Computed values

According to SevenNet-l3i5 (machine-learned potential), BiRuO3 (space group R3c) (-1.5% uniaxial strain along [0001]) has an average volume per atom of 12.7 Å^3/atom.
At the PBEsol level, ordered Sr0.5Ca0.5 (space group R-3m) shows a D(E) averaged from about 0.2 eV below to about 0.2 eV above EF of 1.277 states/eV per atom, a mean Fermi speed of 2.795 10⁵ m/s, a Voigt–Reuss–Hill shear modulus of 6.31 GPa, a Young's modulus (Voigt–Reuss–Hill average) of 16.51 GPa, an energy difference ΔE with respect to the Pmma phase of 8.02 meV per atom and a Poisson's ratio (Hill) of 0.308.
According to PBEsol, Hf4AuCuAl6 (space group C2/m) (+0.5% biaxial strain in the (001) plane) has a calculated band gap of 0.00 eV.
According to PBE, a sheet of HfSSe (+1.6% biaxial strain in its plane) has an electron affinity (EA) of 4.92 eV.
At the PBE level, La2ScFeO6 (space group P4/mmm) shows an average volume per atom of 12.5 Å^3/atom.
At the LDA level, a nanosheet of ordered WS1.5Se0.5 (+4% biaxial strain in its plane) shows an effective mass of electrons of 0.25 m_0.
According to CHGNet 0.3.0 (machine-learned potential), LaIn3 (space group Pm-3m) has a longitudinal wave speed cL in a polycrystal of 2.610 km s⁻¹, a transverse sound velocity vt of the polycrystalline aggregate of 0.671 km s⁻¹ and a Debye characteristic temperature from elastic data of 75.52 K. In the lab, LaIn3 (Pm-3m) shows a Debye temperature of 168.5 K (calorimetric, from lattice specific heat above 20 K).
According to SevenNet-l3i5 (machine-learned potential), ordered ZnTe0.75Se0.25 (space group Pm-3m) has a min. optical phonon freq. at Γ (imag. as negative) of -91.13 1/cm.